Relaxed structures from a DFT study of interstitial Cu at the P core of the Lomer edge dislocation in GaP (F-43m)

They can include metastable forms and reference structures, such as a clean host or a free molecule. Learned potentials proposed many of the starting structures, and made any amorphous part.

The defect in the dipole's cell (CuGa280P280, charge -3), relaxed in r2SCAN:
561
Lattice="19.1433 -19.3605 -1.9294 19.1434 19.3605 1.9258 0 0 15.4207" pbc="T T T"
Ga 19.221 -17.284 -0.003
P 17.415 -15.854 0.001
P 21.233 -15.902 0.002
Ga 19.672 -11.771 -0.001
Ga 23.513 -11.786 0
Ga 15.916 -11.692 -0.006
Ga 12.147 -11.551 -0.009
P 21.602 -10.382 0
P 25.503 -10.431 0
P 10.209 -10.288 -0.004
P 14.075 -10.289 -0.003
P 17.825 -10.347 -0.002
Ga 8.299 -6.437 -0.001
Ga 12.116 -6.437 -0.002
Ga 15.863 -6.331 -0.002
Ga 19.582 -6.23 -0.001
Ga 23.449 -6.198 0
Ga 27.401 -6.063 -0.004
Ga 31.327 -6.073 -0.005
P 10.207 -5.176 -0.001
P 6.467 -5.041 -0.001
P 13.947 -5.041 -0.001
P 17.639 -4.852 -0.002
P 21.445 -4.831 -0.002
P 25.328 -4.755 -0.007
P 33.378 -4.755 -0.016
P 29.371 -4.606 0.021
Ga 9.002 -1.207 0
Ga 11.413 -1.208 0
Ga 5.377 -0.796 0.001
Ga 15.037 -0.797 0
Ga 1.576 -0.713 0
Ga 18.836 -0.718 0.001
Ga 22.609 -0.68 0.002
Cu 32.405 -0.639 -0.042
Ga 36.062 -0.646 -0.004
Ga 26.353 -0.542 -0.011
P 31.59 -1.868 1.833
Ga 31.042 2.504 1.832
P 18.808 -18.643 1.916
Ga 17.61 -14.509 1.923
Ga 21.424 -14.54 1.929
P 23.429 -13.185 1.929
P 19.566 -13.133 1.93
P 15.855 -13.001 1.93
Ga 10.208 -8.997 1.923
Ga 14.064 -8.997 1.924
Ga 17.823 -9.011 1.926
Ga 21.604 -8.994 1.928
Ga 25.499 -8.995 1.928
Ga 29.356 -8.993 1.928
P 8.277 -7.727 1.926
P 12.138 -7.727 1.925
P 15.939 -7.645 1.927
P 19.683 -7.598 1.927
P 23.526 -7.605 1.928
P 27.42 -7.528 1.924
Ga 10.206 -3.896 1.927
Ga 6.581 -3.733 1.929
Ga 13.829 -3.735 1.929
Ga 17.44 -3.496 1.928
Ga 21.251 -3.46 1.93
Ga 25.199 -3.363 1.93
Ga 33.465 -3.326 1.898
Ga 29.451 -3.169 1.932
P 8.452 -2.441 1.928
P 11.96 -2.442 1.929
P 4.936 -2.136 1.926
P 15.473 -2.134 1.926
P 19.243 -2.067 1.924
P 23.082 -2.032 1.919
P 35.596 -2.033 1.905
P 27.071 -1.908 1.885
Ga 7.88 1.839 1.93
Ga 12.532 1.84 1.93
Ga 3.924 2.023 1.931
Ga 16.487 2.022 1.931
Ga 20.331 2.073 1.936
Ga 24.099 2.137 1.934
Ga 34.588 2.101 1.877
Ga 27.659 2.495 1.9
P 10.209 3.002 1.931
P 6.021 3.344 1.93
P 14.394 3.342 1.93
P 18.325 3.455 1.932
P 22.13 3.511 1.935
P 25.731 3.748 1.936
P 32.98 3.752 1.935
P 29.346 4.023 1.889
Ga 8.279 7.445 1.931
Ga 12.141 7.445 1.93
Ga 16.049 7.573 1.929
Ga 19.888 7.592 1.928
Ga 23.648 7.669 1.925
Ga 27.415 7.812 1.918
P 10.21 8.912 1.931
P 14.06 8.927 1.929
P 17.959 8.977 1.928
P 21.739 9.01 1.926
P 25.487 9.072 1.924
Ga 23.694 13.031 1.926
Ga 19.974 13.131 1.927
Ga 16.11 13.167 1.929
P 18.113 14.529 1.923
P 21.918 14.507 1.925
Ga 19.176 -17.304 3.846
P 17.372 -15.873 3.847
Ga 12.141 -11.553 3.841
P 33.356 -4.763 3.838
Ga 1.479 -0.715 3.849
Ga 22.807 -0.669 3.847
Ga 35.87 -0.673 3.829
Ga 26.762 -0.594 3.823
Ga 31.911 -0.624 3.799
P 24.622 0.79 3.847
P 34.055 0.783 3.826
P 30.475 1.267 3.814
Ga 25.645 5.068 3.85
Ga 33.069 5.068 3.838
Ga 29.352 5.291 3.804
P 27.425 6.528 3.843
P 31.28 6.524 3.841
P 20.304 17.293 3.847
P 21.199 -15.915 3.852
Ga 19.669 -11.771 3.855
Ga 23.509 -11.789 3.856
Ga 15.915 -11.686 3.854
P 21.6 -10.383 3.856
P 25.5 -10.434 3.856
P 10.208 -10.285 3.851
P 14.069 -10.29 3.85
P 17.824 -10.344 3.856
Ga 8.297 -6.437 3.855
Ga 12.114 -6.438 3.854
Ga 15.863 -6.332 3.856
Ga 19.584 -6.229 3.855
Ga 23.447 -6.204 3.858
Ga 27.389 -6.097 3.86
Ga 31.322 -6.096 3.861
P 10.206 -5.176 3.855
P 6.465 -5.042 3.856
P 13.947 -5.042 3.856
P 17.641 -4.854 3.856
P 21.451 -4.833 3.857
P 25.337 -4.769 3.857
P 29.348 -4.637 3.869
Ga 8.995 -1.199 3.855
Ga 11.414 -1.199 3.855
Ga 5.333 -0.795 3.854
Ga 15.072 -0.795 3.855
Ga 18.921 -0.715 3.853
P 7.437 0.516 3.855
P 12.973 0.516 3.855
P 3.539 0.669 3.853
P 16.869 0.669 3.854
P 20.737 0.717 3.853
P 28.231 1.266 3.853
Ga 10.208 4.473 3.859
Ga 6.17 4.73 3.858
Ga 14.245 4.729 3.858
Ga 18.134 4.82 3.859
Ga 21.946 4.86 3.861
P 8.257 5.992 3.859
P 12.16 5.992 3.858
P 16.132 6.173 3.858
P 19.992 6.229 3.859
P 23.711 6.354 3.859
Ga 21.737 10.349 3.855
Ga 14.067 10.364 3.858
Ga 17.955 10.368 3.856
Ga 25.495 10.365 3.852
P 23.62 11.715 3.854
P 12.146 11.828 3.856
P 16.035 11.754 3.855
P 19.877 11.76 3.855
Ga 18.285 15.905 3.855
Ga 22.108 15.867 3.855
Ga 30.999 2.539 5.743
P 18.8 -18.647 5.779
Ga 17.592 -14.519 5.775
Ga 21.411 -14.548 5.779
P 23.42 -13.19 5.781
P 19.552 -13.142 5.778
P 15.836 -13.014 5.776
Ga 10.207 -8.999 5.781
Ga 14.059 -9 5.781
Ga 17.827 -9.003 5.779
Ga 21.604 -8.994 5.783
Ga 25.495 -9.003 5.786
Ga 29.353 -9.004 5.786
P 8.277 -7.728 5.783
P 12.136 -7.728 5.781
P 15.936 -7.648 5.782
P 19.687 -7.594 5.782
P 23.527 -7.607 5.785
P 27.417 -7.542 5.789
Ga 10.206 -3.894 5.782
Ga 6.577 -3.729 5.782
Ga 13.833 -3.73 5.782
Ga 17.455 -3.492 5.782
Ga 21.278 -3.452 5.781
Ga 25.224 -3.368 5.782
Ga 33.473 -3.375 5.77
Ga 29.365 -3.225 5.801
P 8.451 -2.439 5.782
P 11.96 -2.439 5.783
P 4.925 -2.136 5.782
P 15.485 -2.135 5.782
P 19.268 -2.067 5.781
P 23.129 -2.031 5.779
P 35.563 -2.033 5.771
P 27.144 -1.927 5.776
P 31.552 -1.929 5.776
Ga 7.865 1.836 5.783
Ga 12.543 1.837 5.783
Ga 3.896 2.016 5.782
Ga 16.511 2.017 5.783
Ga 20.372 2.061 5.782
Ga 24.162 2.109 5.777
Ga 34.529 2.093 5.757
Ga 27.706 2.542 5.776
P 10.207 2.997 5.784
P 6.003 3.339 5.783
P 14.409 3.338 5.784
P 18.353 3.446 5.783
P 22.177 3.492 5.781
P 25.759 3.749 5.78
P 32.945 3.749 5.768
P 29.353 4.095 5.769
Ga 8.277 7.442 5.786
Ga 12.141 7.442 5.786
Ga 16.051 7.57 5.785
Ga 19.89 7.592 5.785
Ga 23.648 7.673 5.785
Ga 27.419 7.81 5.77
P 10.209 8.91 5.785
P 14.061 8.923 5.785
P 17.959 8.976 5.784
P 21.739 9.012 5.785
P 25.49 9.071 5.779
Ga 23.692 13.031 5.782
Ga 19.97 13.13 5.784
Ga 16.103 13.163 5.783
P 18.103 14.525 5.782
P 21.913 14.506 5.782
Ga 19.185 -17.301 7.709
P 17.383 -15.866 7.707
P 21.205 -15.913 7.707
Ga 19.668 -11.775 7.704
Ga 23.511 -11.79 7.708
Ga 15.92 -11.682 7.696
Ga 12.141 -11.554 7.719
P 21.599 -10.387 7.706
P 25.501 -10.435 7.714
P 10.208 -10.286 7.71
P 14.07 -10.292 7.709
P 17.827 -10.343 7.701
Ga 8.297 -6.436 7.71
Ga 12.116 -6.436 7.709
Ga 15.866 -6.329 7.708
Ga 19.59 -6.225 7.709
Ga 23.453 -6.199 7.711
Ga 27.389 -6.105 7.723
Ga 31.32 -6.106 7.722
P 10.207 -5.175 7.709
P 6.464 -5.04 7.709
P 13.949 -5.041 7.709
P 17.646 -4.851 7.709
P 21.459 -4.827 7.71
P 25.349 -4.762 7.714
P 33.354 -4.765 7.706
P 29.351 -4.639 7.741
Ga 8.995 -1.198 7.709
Ga 11.415 -1.198 7.71
Ga 5.329 -0.795 7.71
Ga 15.078 -0.795 7.71
Ga 1.473 -0.717 7.709
Ga 18.933 -0.716 7.71
Ga 22.823 -0.672 7.711
Ga 35.87 -0.677 7.705
Ga 26.784 -0.591 7.716
Ga 31.921 -0.598 7.71
P 7.433 0.515 7.71
P 12.978 0.515 7.71
P 3.532 0.667 7.71
P 16.877 0.667 7.71
P 20.752 0.714 7.71
P 24.642 0.785 7.71
P 34.054 0.784 7.706
P 28.235 1.279 7.716
P 30.477 1.28 7.696
Ga 10.207 4.47 7.711
Ga 6.164 4.727 7.71
Ga 14.25 4.726 7.71
Ga 18.145 4.814 7.71
Ga 21.963 4.849 7.706
Ga 25.664 5.06 7.712
Ga 33.043 5.055 7.7
Ga 29.355 5.324 7.708
P 8.254 5.99 7.712
P 12.161 5.989 7.712
P 16.138 6.169 7.711
P 20.004 6.22 7.707
P 23.725 6.345 7.71
P 27.424 6.541 7.707
P 31.284 6.541 7.706
Ga 14.067 10.357 7.715
Ga 17.954 10.367 7.71
Ga 21.736 10.351 7.711
Ga 25.497 10.363 7.708
P 23.62 11.714 7.709
P 12.142 11.817 7.717
P 16.031 11.752 7.709
P 19.874 11.761 7.711
Ga 18.271 15.908 7.705
Ga 22.095 15.87 7.708
P 20.283 17.293 7.705
P 18.827 -18.638 9.64
Ga 17.612 -14.511 9.638
Ga 21.427 -14.54 9.632
P 23.431 -13.185 9.635
P 19.568 -13.135 9.632
P 15.867 -12.991 9.62
Ga 10.208 -8.997 9.638
Ga 14.065 -8.998 9.636
Ga 17.824 -9.012 9.633
Ga 21.603 -8.998 9.633
Ga 25.502 -8.994 9.644
Ga 29.354 -8.992 9.643
P 8.278 -7.728 9.636
P 12.139 -7.728 9.635
P 15.94 -7.647 9.634
P 19.684 -7.6 9.632
P 23.526 -7.61 9.633
Ga 10.206 -3.894 9.637
Ga 6.579 -3.729 9.636
Ga 13.833 -3.73 9.636
Ga 17.454 -3.492 9.636
Ga 21.275 -3.452 9.639
Ga 25.221 -3.364 9.647
Ga 33.482 -3.372 9.643
P 8.452 -2.439 9.636
P 11.961 -2.439 9.636
P 4.928 -2.135 9.638
P 15.484 -2.135 9.637
P 19.265 -2.067 9.638
P 23.124 -2.029 9.642
P 35.573 -2.031 9.64
P 31.566 -1.927 9.641
Ga 7.868 1.836 9.637
Ga 12.543 1.837 9.637
Ga 3.901 2.017 9.637
Ga 16.509 2.018 9.636
Ga 20.368 2.063 9.636
Ga 24.151 2.119 9.635
Ga 34.546 2.106 9.645
Ga 31.003 2.533 9.649
P 10.208 2.998 9.638
P 6.006 3.34 9.638
P 14.407 3.338 9.638
P 18.351 3.447 9.637
P 22.17 3.498 9.634
P 25.762 3.745 9.642
P 32.948 3.749 9.632
P 29.356 4.091 9.645
Ga 8.277 7.441 9.64
Ga 12.14 7.442 9.64
Ga 16.05 7.57 9.638
Ga 19.892 7.588 9.632
Ga 23.652 7.667 9.638
Ga 27.418 7.81 9.643
P 10.208 8.909 9.645
P 14.059 8.924 9.643
P 17.962 8.97 9.632
P 21.742 9.007 9.635
P 25.489 9.07 9.637
Ga 23.69 13.034 9.635
Ga 19.966 13.134 9.636
Ga 16.106 13.159 9.636
P 18.098 14.532 9.636
P 21.909 14.509 9.635
P 27.423 -7.525 9.661
Ga 29.371 -3.241 9.71
P 27.137 -1.924 9.653
Ga 27.71 2.537 9.666
Ga 19.228 -17.281 11.561
P 17.418 -15.858 11.562
P 21.238 -15.9 11.559
Ga 19.673 -11.771 11.562
Ga 23.513 -11.787 11.565
Ga 15.917 -11.691 11.563
Ga 12.148 -11.552 11.568
P 21.603 -10.382 11.563
P 25.503 -10.432 11.569
P 10.21 -10.288 11.565
P 14.075 -10.289 11.563
P 17.826 -10.347 11.562
Ga 8.299 -6.437 11.563
Ga 12.116 -6.438 11.563
Ga 15.863 -6.332 11.561
Ga 19.582 -6.233 11.559
Ga 23.447 -6.206 11.559
Ga 27.436 -6.039 11.585
Ga 31.284 -6.04 11.585
P 10.208 -5.177 11.563
P 6.468 -5.042 11.562
P 13.948 -5.043 11.562
P 17.64 -4.854 11.562
P 21.447 -4.836 11.56
P 25.332 -4.772 11.564
P 33.381 -4.784 11.555
Ga 8.997 -1.199 11.564
Ga 11.415 -1.2 11.564
Ga 5.341 -0.794 11.565
Ga 15.069 -0.794 11.564
Ga 1.494 -0.712 11.567
Ga 18.913 -0.713 11.565
Ga 22.791 -0.664 11.571
Ga 35.899 -0.668 11.576
Ga 26.714 -0.577 11.584
Ga 31.996 -0.612 11.597
P 7.441 0.517 11.566
P 12.972 0.517 11.565
P 3.548 0.671 11.566
P 16.864 0.671 11.565
P 20.727 0.721 11.566
P 24.598 0.806 11.563
P 34.094 0.802 11.575
P 30.49 1.245 11.566
P 28.238 1.252 11.586
Ga 10.209 4.472 11.564
Ga 6.172 4.729 11.564
Ga 14.245 4.728 11.564
Ga 18.135 4.819 11.562
Ga 21.947 4.86 11.559
Ga 25.654 5.055 11.579
Ga 33.083 5.084 11.55
Ga 29.349 5.292 11.607
P 8.258 5.992 11.567
P 12.16 5.992 11.567
P 16.132 6.172 11.565
P 19.992 6.227 11.56
P 23.719 6.345 11.565
P 27.424 6.528 11.57
P 31.28 6.523 11.571
Ga 21.738 10.347 11.561
Ga 14.061 10.366 11.572
Ga 17.959 10.359 11.558
Ga 25.495 10.365 11.563
P 16.039 11.742 11.556
P 23.62 11.714 11.561
P 12.138 11.834 11.59
P 19.878 11.757 11.559
Ga 18.278 15.907 11.566
Ga 22.099 15.869 11.564
P 20.288 17.293 11.565
P 29.354 -4.532 11.711
P 18.95 -18.625 13.488
Ga 17.616 -14.508 13.491
Ga 21.428 -14.539 13.492
P 23.433 -13.183 13.493
P 19.571 -13.131 13.491
P 15.849 -13.011 13.489
Ga 10.209 -8.997 13.491
Ga 14.065 -8.997 13.49
Ga 17.825 -9.01 13.49
Ga 21.605 -8.994 13.491
Ga 25.503 -8.989 13.494
Ga 29.356 -8.988 13.498
P 8.277 -7.728 13.492
P 12.139 -7.728 13.491
P 15.941 -7.646 13.49
P 19.684 -7.597 13.49
P 23.527 -7.604 13.492
P 27.424 -7.522 13.496
Ga 10.208 -3.897 13.491
Ga 6.588 -3.735 13.49
Ga 13.827 -3.736 13.489
Ga 17.43 -3.497 13.489
Ga 21.224 -3.462 13.485
Ga 25.13 -3.358 13.475
Ga 33.582 -3.355 13.467
P 8.456 -2.441 13.491
P 11.96 -2.441 13.49
P 4.948 -2.134 13.494
P 15.468 -2.133 13.493
P 19.227 -2.065 13.494
P 23.04 -2.027 13.499
P 35.665 -2.032 13.499
P 26.948 -1.887 13.513
P 31.805 -1.875 13.533
Ga 7.882 1.84 13.492
Ga 12.532 1.84 13.492
Ga 3.927 2.023 13.491
Ga 16.488 2.022 13.49
Ga 20.333 2.073 13.487
Ga 24.1 2.14 13.486
Ga 34.588 2.101 13.545
Ga 31.075 2.537 13.488
P 10.209 3.002 13.492
P 6.024 3.344 13.492
P 14.394 3.342 13.493
P 18.326 3.455 13.49
P 22.131 3.513 13.486
P 25.755 3.727 13.493
P 33.007 3.777 13.452
P 29.351 4.022 13.519
Ga 8.28 7.445 13.496
Ga 12.14 7.445 13.495
Ga 16.05 7.572 13.493
Ga 19.889 7.591 13.491
Ga 23.648 7.668 13.493
Ga 27.415 7.813 13.494
P 10.209 8.913 13.499
P 14.06 8.925 13.496
P 17.959 8.976 13.491
P 21.739 9.01 13.491
P 25.486 9.072 13.491
Ga 23.695 13.03 13.488
Ga 16.116 13.148 13.479
Ga 19.977 13.127 13.486
P 18.114 14.521 13.487
P 21.918 14.506 13.489
Ga 27.689 2.466 13.567
Ga 29.471 -2.804 13.807
Ga 29.657 -0.526 15.247
P 31.173 1.257 15.349
P 7.463 0.52 15.421
P 12.954 0.52 15.421
P 3.601 0.675 15.421
P 16.818 0.674 15.421
P 20.616 0.728 15.423
P 34.269 0.731 15.428
P 24.337 0.803 15.421
Ga 10.209 4.473 15.423
Ga 6.174 4.73 15.422
Ga 14.243 4.729 15.422
Ga 18.133 4.82 15.421
Ga 21.946 4.86 15.421
Ga 33.061 5.046 15.412
Ga 25.654 5.05 15.418
Ga 29.356 5.302 15.414
P 8.259 5.994 15.423
P 12.159 5.993 15.423
P 16.13 6.174 15.422
P 19.99 6.228 15.421
P 23.719 6.344 15.419
P 27.423 6.527 15.416
P 31.288 6.525 15.416
Ga 21.736 10.35 15.418
Ga 14.064 10.369 15.421
Ga 17.955 10.368 15.42
Ga 25.494 10.366 15.418
P 23.619 11.716 15.418
P 12.143 11.832 15.422
P 16.036 11.755 15.419
P 19.877 11.761 15.418
Ga 18.333 15.903 15.411
Ga 22.127 15.865 15.416
P 20.333 17.295 15.421
P 27.87 1.132 15.465
